Calculated properties

When ScTa5 (Cmmm) (on the lattice of ScMo5) is calculated with GGA-PBEsol, the D(E) averaged from about 0.2 eV below to about 0.2 eV above EF is 1.356 states/eV per atom, the Drude plasma energy ħω_p averaged over directions is 6.588 eV and the ρ × λ (directional average) is 5.485 10⁻¹⁶ Ω m².
When antiperovskite Mn3PtN is calculated with r2SCAN meta-GGA (remark: not the ground state), the D(E) averaged from about 0.2 eV below to about 0.2 eV above EF is 0.478 states/eV per atom, the degree of spin polarisation around EF is -43.90 % and the largest local magnetic moment (spin contribution) is 3.402 μ_B.
When VIn2F4 (I4/mmm) is calculated with DFT-LDA, the D(E) averaged from about 0.2 eV below to about 0.2 eV above EF is 0.620 states/eV per atom, the degree of spin polarisation around EF is 58.52 % and the largest local magnetic moment (spin contribution) is 1.733 μ_B.
We ran HSE06 hybrid DFT on CaLi2InS4 (I-42m) (on the lattice of CaAg2InS4) and found that its D(E) averaged from about 0.2 eV below to about 0.2 eV above EF is 0.718 states/eV per atom.
We ran HSEsol on Co3PdSi4 (R3) and found that its D(E) averaged from about 0.2 eV below to about 0.2 eV above EF is 0.313 states/eV per atom.
When LaScZn2 (Fm-3m) is calculated with r2SCAN meta-GGA (remark: doubtful: the average over energy may be far from the value at the Fermi level itself, and can even change the other way), the D(E) averaged from about 0.2 eV below to about 0.2 eV above EF is 1.115 states/eV per atom.
When InAlS2 (I4/mcm) is calculated with r2SCAN meta-GGA, the D(E) averaged from about 0.2 eV below to about 0.2 eV above EF is 0.035 states/eV per atom, the Hill-averaged shear modulus GH is 28.08 GPa, the E_VRH is 68.63 GPa, the single-crystal elastic constant C11 is 73.04 GPa, the single-crystal elastic constant C12 is 23.81 GPa and the single-crystal elastic constant C13 is 12.83 GPa.
When Y3N2 (R-3m) (constrained to the Sc3N2 lattice) is calculated with HISS, the D(E) averaged from about 0.2 eV below to about 0.2 eV above EF is 0.336 states/eV per atom.
We ran r²SCAN+D3(BJ) on Ag5Sn (P-62m) (+1% biaxial strain in the (0001) plane) and found that its D(E) averaged from about 0.2 eV below to about 0.2 eV above EF is 0.310 states/eV per atom and its ⟨σ∥⟩ (tension positive) is 1.742 GPa.
We ran WC on SrCa2Tl2As4 (C2/m) (on the lattice of SrCa2In2As4) and found that its D(E) averaged from about 0.2 eV below to about 0.2 eV above EF is 0.070 states/eV per atom.
We ran GGA-PBEsol on Hf4AsGaN2 (P-6m2) and found that its D(E) averaged from about 0.2 eV below to about 0.2 eV above EF is 0.323 states/eV per atom, its Hill-averaged shear modulus GH is 108.0 GPa, its E_VRH is 269.1 GPa, its single-crystal elastic constant C11 is 291.3 GPa, its single-crystal elastic constant C12 is 103.0 GPa and its single-crystal elastic constant C13 is 125.0 GPa.
When CoCuIn3 (P3m1) (biaxially strained by +3% in the (11-20) plane) is calculated with SCAN, the D(E) averaged from about 0.2 eV below to about 0.2 eV above EF is 0.359 states/eV per atom.
When Zr2B (R3m) is calculated with SCAN, the D(E) averaged from about 0.2 eV below to about 0.2 eV above EF is 0.675 states/eV per atom.
When SrMgZn2Ge2 (P-3m1) is calculated with GGA-PBEsol, the D(E) averaged from about 0.2 eV below to about 0.2 eV above EF is 0.213 states/eV per atom, the Hill-averaged shear modulus GH is 30.06 GPa, the E_VRH is 76.46 GPa, the single-crystal elastic constant C11 is 126.3 GPa, the single-crystal elastic constant C12 is 42.11 GPa and the single-crystal elastic constant C13 is 36.70 GPa.
We ran vdW-DF3-opt2 on Ti3WRu2 (P4/mmm) and found that its D(E) averaged from about 0.2 eV below to about 0.2 eV above EF is 0.598 states/eV per atom.
We ran GGA-PBEsol on RhNi7 (Fm-3m) and found that its D(E) averaged from about 0.2 eV below to about 0.2 eV above EF is 1.679 states/eV per atom, its degree of spin polarisation around EF is -63.12 %, its Hill-averaged shear modulus GH is 109.6 GPa, its E_VRH is 284.2 GPa, its single-crystal elastic constant C11 is 323.4 GPa and its single-crystal elastic constant C12 is 186.7 GPa.